Relaxed structures from a DFT study of cleavage through a sheet of interstitial H in the (111) plane of Si (Fd-3m); 1.95 H per nm² or 1 per 4 primitive cells of the plane, neutral cell, cut between atomic planes 2.36 Å apart

They can include metastable forms, forms that only their symmetry keeps from distorting, and reference structures, such as a clean host or a free molecule. Many lattices were held, and may come from another functional. Learned potentials proposed many of the starting structures, and made any amorphous part.

A periodic cell of the crystal with a sheet of the guest (Si48H, net moment 0.9 μB), relaxed in r2SCAN with its height free:
{"group": "P3m1", "cell": {"a": 7.693, "c": 18.845}, "sites": [["H", "1a", 0, 0, 0.0211], ["Si", "1a", 0, 0, 0.2708], ["Si", "1a", 0, 0, 0.3959], ["Si", "1a", 0, 0, 0.7714], ["Si", "1a", 0, 0, 0.8975], ["Si", "1b", "1/3", "2/3", 0.1036], ["Si", "1b", "1/3", "2/3", 0.2286], ["Si", "1b", "1/3", "2/3", 0.6041], ["Si", "1b", "1/3", "2/3", 0.7292], ["Si", "1c", "2/3", "1/3", 0.0627], ["Si", "1c", "2/3", "1/3", 0.4374], ["Si", "1c", "2/3", "1/3", 0.5625], ["Si", "1c", "2/3", "1/3", 0.9375], ["Si", "3d", 0.0001, 0.5001, 0.3959], ["Si", "3d", 0.0005, 0.5003, 0.2709], ["Si", "3d", 0.1652, 0.3305, 0.0622], ["Si", "3d", 0.1666, 0.3333, 0.5625], ["Si", "3d", 0.1667, 0.3333, 0.4375], ["Si", "3d", 0.1674, 0.3347, 0.9372], ["Si", "3d", 0.3328, 0.1664, 0.7292], ["Si", "3d", 0.3333, 0.1666, 0.6042], ["Si", "3d", 0.3336, 0.1668, 0.2294], ["Si", "3d", 0.3342, 0.1671, 0.1045], ["Si", "3d", 0.5, 0.0001, 0.8956], ["Si", "3d", 0.5001, 0.0002, 0.7706]]}
